Computed values

Compound, Symmetry, Method, Result
CuRb3Se2, "R-3c, #167", r²SCAN+rVV10, electric field gradient (EFG) Vzz at rubidium nuclei 3.20 ×10²¹ V/m²; EFG asymmetry parameter η at the Rb site 0.83; magnitude of CQ(Rb) 10.3 MHz; highest Rb NQR frequency 5.73 MHz; electric field gradient (EFG) Vzz at copper nuclei -9.54 ×10²¹ V/m²; EFG asymmetry parameter η at the Cu site 0.00
Ni2ZnCdF8, "Cmmm, #65", r²SCAN+U, electric field gradient (EFG) Vzz at cadmium nuclei 4.93 ×10²¹ V/m²; EFG asymmetry parameter η at the Cd site 0.16; electric field gradient (EFG) Vzz at zinc nuclei 1.45 ×10²¹ V/m²; EFG asymmetry parameter η at the Zn site 0.18; magnitude of CQ(Zn) 4.28 MHz; highest Zn NQR frequency 1.28 MHz
RbNa2InBr6, R3, r²SCAN+rVV10, electric field gradient (EFG) Vzz at rubidium nuclei 2.27 ×10²¹ V/m²; EFG asymmetry parameter η at the Rb site 0.00; magnitude of CQ(Rb) 7.33 MHz; highest Rb NQR frequency 3.66 MHz; electric field gradient (EFG) Vzz at indium nuclei -0.74 ×10²¹ V/m²; EFG asymmetry parameter η at the In site 0.00
Co2BaGeP, "I4mm, #107", r²SCAN, electric field gradient (EFG) Vzz at phosphorus nuclei 0.05 ×10²¹ V/m²; EFG asymmetry parameter η at the P site 0.00